When H2 on Al-terminated Al3Ti(110) with 6.4 I atoms per nm² preadsorbed (1.4 nm² of surface per periodic cell) is calculated with rev-vdW-DF2 (remark: the layer has a lower arrangement that the search missed), the H-H bond length within the adsorbate is 0.75 Å.